Simulation summary

With r²SCAN, we obtain for Hg2SnSiP4 in #82 an average phonon frequency of the Hg atoms of 61 cm^-1, an average phonon frequency of the Sn atoms of 134 cm^-1, an average phonon frequency of the Si atoms of 340 cm^-1 and an average phonon frequency of the P atoms of 291 cm^-1.